r²SCAN-D4//ωB97X-D3(BJ) gives the pre-reactive complex for the protonolysis reaction Al(C₂H₅)₃ + PH₃ → Al(C₂H₅)₂(PH₂) + C₂H₆ in the gas phase (in the singlet electronic state) (remark: not checked against measurements) an enthalpy at 298 K with respect to the infinitely separated reactants of -48.6 kJ mol⁻¹.

PW6B95-D3(BJ)//ωB97X-D3(BJ) predicts that the reactant complex of the gas-phase protolysis WH2Cp2 + CH3C(O)OH → WH2(CH3C(O)O)Cp + CpH (in the singlet electronic state) (remark: not checked against measurements) has an enthalpy at 298 K with respect to the infinitely separated reactants of -36.8 kJ mol⁻¹.

PBE0-D3(BJ)//ωB97X-D3(BJ) gives the reactant complex of the gas-phase protolysis Ta(CH3)3Cl2 + CH3OH → Ta(CH3O)(CH3)2Cl2 + CH4 (singlet) (remark: not checked against measurements) an enthalpy at 298 K with respect to the infinitely separated reactants of -25.4 kJ mol⁻¹.

r²SCAN-D4//ωB97X-D3(BJ) gives the exit-channel complex of the gas-phase PtF₆ + SiH₂Cl₂ → PtClF₅ + SiH₂ClF ligand exchange (triplet spin state) (remark: not checked against measurements; strong spin-orbit coupling is left out) an enthalpy at 298 K with respect to the infinitely separated reactants of -131.5 kJ mol⁻¹.

PW6B95-D3(BJ)//ωB97X-D3(BJ) predicts that the post-reaction complex of the gas-phase protolysis Ti(CH₃CH(CH₃)O)4 + CH₃OH → Ti(CH₃CH(CH₃)O)3(CH₃O) + CH₃CH(CH₃)OH (in the singlet electronic state) (remark: not checked against measurements) has an enthalpy at 298 K with respect to the infinitely separated reactants of -35.9 kJ mol⁻¹.

r²SCAN-D4//ωB97X-D3(BJ) predicts that the reactant complex of the gas-phase ligand exchange Ir(hfac)(CO)2 + BH3 → IrH(CO)2 + BH2OC(CF3)(CHC(CF3)(O)) (singlet; hfac: hexafluoroacetylacetonate) (remark: not checked against measurements) has an enthalpy at 298 K with respect to the infinitely separated reactants of -58.5 kJ mol⁻¹.

r²SCAN-D4//ωB97X-D3(BJ) gives an intermediate of the gas-phase ligand exchange MoO2F2 + Al(N(CH3)2)3 → MoO2(N(CH3)2)F + Al(N(CH3)2)2F (spin singlet, original and newly formed bonds coexisting) (remark: not checked against measurements) an enthalpy at 298 K with respect to the infinitely separated reactants of -178.1 kJ mol⁻¹.

r²SCAN-D4//ωB97X-D3(BJ) gives the reactant complex of the gas-phase protolysis Hf(N(CH3)2)4 + (CH3)3CNH2 → Hf((CH3)3CNH)(N(CH3)2)3 + HN(CH3)2 (singlet) (remark: not checked against measurements) an enthalpy at 298 K with respect to the infinitely separated reactants of -50.7 kJ mol⁻¹.

PW6B95-D3(BJ)//ωB97X-D3(BJ) gives the reactant complex of the gas-phase reaction Ru(dmpd)2 + Si(OH)(NH2)3 → Ru(OSi(NH2)3)(dmpd) + Hdmpd (singlet; second reactant: a molecular model of a silanol on nitride; surface modeled: silicon nitride; Hdmpd: 2,4-dimethyl-1,3-pentadiene, dmpd: 2,4-dimethylpentadienyl) (remark: not checked against measurements) an enthalpy at 298 K with respect to the infinitely separated reactants of -23.9 kJ mol⁻¹.

ωB97M-V//ωB97X-D3(BJ) gives the gas-phase adduct of Mo(C₆H₆)(CO)₂ with H₂O preceding oxidative addition to form MoH(C₆H₆)(OH)(CO)₂ (in the singlet electronic state) (remark: not checked against measurements) an enthalpy at 298 K with respect to the infinitely separated reactants of -73.8 kJ mol⁻¹.

PW6B95-D3(BJ)//ωB97X-D3(BJ) gives the reactant complex of the gas-phase abstraction Cu(iPr-amd) + NH2 → Cu(CH3CH(CH2)NC(CH3)NCH(CH3)CH3) + NH3 (doublet; iPr-amd: N,N'-diisopropylacetamidinate) (remark: not checked against measurements) an enthalpy at 298 K with respect to the infinitely separated reactants of -236.0 kJ mol⁻¹.

PBE0-D3(BJ)//ωB97X-D3(BJ) gives the pre-reactive complex for the protonolysis reaction Ta(NH₂)₃F₂ + NH₃ → Ta(NH₂)₄F + HF in the gas phase (in the singlet electronic state) (remark: not checked against measurements) an enthalpy at 298 K with respect to the infinitely separated reactants of -60.2 kJ mol⁻¹.

r²SCAN-D4//ωB97X-D3(BJ) predicts that the reactant complex of the gas-phase protolysis WO(CH3O)F3 + CH3OH → WO(CH3O)2F2 + HF (singlet) (remark: not checked against measurements) has an enthalpy at 298 K with respect to the infinitely separated reactants of -78.6 kJ mol⁻¹.

PW6B95-D3(BJ)//ωB97X-D3(BJ) gives an intermediate of the gas-phase ligand exchange Ta(CH3)2Cl3 + Al(CH3)3 → Ta(CH3)3Cl2 + Al(CH3)2Cl (singlet, with both the old and the new bonds) (remark: not checked against measurements) an enthalpy at 298 K with respect to the infinitely separated reactants of -39.0 kJ mol⁻¹.

PW6B95-D3(BJ)//ωB97X-D3(BJ) gives the reactant complex of the gas-phase ligand exchange Sc(acac)3 + BH3 → ScH(acac)2 + BH2OC(CH3)(CHC(CH3)(O)) (singlet; acac: acetylacetonate) (remark: not checked against measurements) an enthalpy at 298 K with respect to the infinitely separated reactants of -65.3 kJ mol⁻¹.

PBE0-D3(BJ)//ωB97X-D3(BJ) gives an intermediate in the gas-phase formation of Rh(CH₃)Cl₂ and Ga(CH₃)₂Cl from RhCl₃ and Ga(CH₃)₃ via ligand exchange (spin singlet, original and newly formed bonds coexisting) (remark: not checked against measurements; a ground state's spin is unsure) an enthalpy at 298 K with respect to the infinitely separated reactants of -134.9 kJ mol⁻¹.

PW6B95-D3(BJ)//ωB97X-D3(BJ) predicts that an intermediate of the gas-phase ligand exchange Ir(acac)(cod) + SiH(CH3)3 → IrH(cod) + Si(CH3)3(OC(CH3)(CHC(CH3)(O))) (singlet, whose only reacting bonds are the old Ir-O and the new Ir-H; acac: acetylacetonate, cod: 1,5-cyclooctadiene) (remark: not checked against measurements) has an enthalpy at 298 K with respect to the infinitely separated reactants of -23.8 kJ mol⁻¹.

ωB97M-V//ωB97X-D3(BJ) gives the reactant complex of the gas-phase reaction WCl5 + Si(NH2)(OSiH3)3 → W(NHSi(OSiH3)3)Cl4 + HCl (doublet; second reactant: a molecular model of an amino group on oxide; surface modeled: silicon oxynitride) (remark: not checked against measurements; strong spin-orbit coupling is left out) an enthalpy at 298 K with respect to the infinitely separated reactants of -117.0 kJ mol⁻¹.

PW6B95-D3(BJ)//ωB97X-D3(BJ) gives the reactant complex of the gas-phase oxygen transfer Mo(EtCp)2 + N2O → MoO(EtCp)2 + N2 (triplet spin state) (remark: not checked against measurements) an enthalpy at 298 K with respect to the infinitely separated reactants of -10.4 kJ mol⁻¹.

PBE0-D3(BJ)//ωB97X-D3(BJ) gives the product complex of the gas-phase ligand exchange Ti(N(CH3)2)2Cl2 + Al(CH3)3 → Ti(N(CH3)2)(CH3)Cl2 + Al(N(CH3)2)(CH3)2 (in the singlet electronic state) (remark: not checked against measurements) an enthalpy at 298 K with respect to the infinitely separated reactants of -98.5 kJ mol⁻¹.

ωB97M-V//ωB97X-D3(BJ) gives the precursor complex for gas-phase oxidative addition, Ir(Me-amd)(CO) + HI → IrH(Me-amd)I(CO) (singlet; Me-amd: N,N'-dimethylacetamidinate) (remark: not checked against measurements) an enthalpy at 298 K with respect to the infinitely separated reactants of -109.2 kJ mol⁻¹.

PW6B95-D3(BJ)//ωB97X-D3(BJ) gives the precursor complex in the gas-phase ligand metathesis of MoH(O)₂Br with AlH₃ giving MoH₂(O)₂ and AlH₂Br (in the singlet electronic state) (remark: not checked against measurements) an enthalpy at 298 K with respect to the infinitely separated reactants of -104.1 kJ mol⁻¹.

PW6B95-D3(BJ)//ωB97X-D3(BJ) predicts that a reaction intermediate (WF₆ + GeH₂ → W(GeH₂F)F₅, insertion, gas phase) (spin singlet, original and newly formed bonds coexisting) (remark: not checked against measurements) has an enthalpy at 298 K with respect to the infinitely separated reactants of -64.0 kJ mol⁻¹.

ωB97M-V//ωB97X-D3(BJ) gives the pre-reactive complex for the protonolysis reaction HfI₄ + PH₃ → Hf(PH₂)I₃ + HI in the gas phase (in the singlet electronic state) (remark: not checked against measurements) an enthalpy at 298 K with respect to the infinitely separated reactants of -44.7 kJ mol⁻¹.

r²SCAN-D4//ωB97X-D3(BJ) predicts that the precursor complex in the gas-phase ligand metathesis of In(C₂H₅)₂(CH₃) with Zn(C₂H₅)₂ giving In(C₂H₅)₃ and Zn(C₂H₅)(CH₃) (in the singlet electronic state) (remark: not checked against measurements) has an enthalpy at 298 K with respect to the infinitely separated reactants of -34.2 kJ mol⁻¹.

ωB97M-V//ωB97X-D3(BJ) gives an intermediate of the proton-transfer (protolysis) reaction PtF₆ + HCl → PtClF₅ + HF in the gas phase (triplet, whose only reacting bonds are the old Pt-F and the new H-F) (remark: not checked against measurements; strong spin-orbit coupling is left out) an enthalpy at 298 K with respect to the infinitely separated reactants of -90.6 kJ mol⁻¹.

ωB97M-V//ωB97X-D3(BJ) gives the precursor complex in the gas-phase ligand metathesis of ZrH₂Cl₂ with BH₃ giving ZrH₃Cl and BH₂Cl (in the singlet electronic state) (remark: not checked against measurements) an enthalpy at 298 K with respect to the infinitely separated reactants of -226.3 kJ mol⁻¹.

r²SCAN-D4//ωB97X-D3(BJ) predicts that the product complex of the gas-phase abstraction Rh(MeCp)(chd) + O → Rh(cyclo[C(CH2)CHCHCHCH])(chd) + OH (triplet; chd: 1,3-cyclohexadiene) (remark: not checked against measurements) has an enthalpy at 298 K with respect to the infinitely separated reactants of -230.6 kJ mol⁻¹.

PBE0-D3(BJ)//ωB97X-D3(BJ) predicts that the reactant complex of the gas-phase ligand exchange AlHCl2 + AlH3 → AlH2Cl + AlH2Cl (in the singlet electronic state) (remark: not checked against measurements) has an enthalpy at 298 K with respect to the infinitely separated reactants of -133.4 kJ mol⁻¹.

PBE0-D3(BJ)//ωB97X-D3(BJ) gives the reactant complex of the gas-phase oxidative addition Cu(hfac) + N2H4 → Cu(hfac)(NH2)2 (singlet; hfac: hexafluoroacetylacetonate) (remark: not checked against measurements) an enthalpy at 298 K with respect to the infinitely separated reactants of -137.8 kJ mol⁻¹.

PBE0-D3(BJ)//ωB97X-D3(BJ) gives the product complex (PC) for Ni(CH₂CHCH₂)₂ + CH₃SH → Ni(CH₂CHCH₂)(CH₃S) + CH₃CHCH₂ (protolysis, gas phase) (in the singlet electronic state) (remark: not checked against measurements) an enthalpy at 298 K with respect to the infinitely separated reactants of -70.2 kJ mol⁻¹.

ωB97M-V//ωB97X-D3(BJ) gives the reactant complex of the gas-phase insertion MoHCp(CO)3 + SiCl2 → Mo(SiHCl2)Cp(CO)3 (in the singlet electronic state) (remark: not checked against measurements) an enthalpy at 298 K with respect to the infinitely separated reactants of -36.6 kJ mol⁻¹.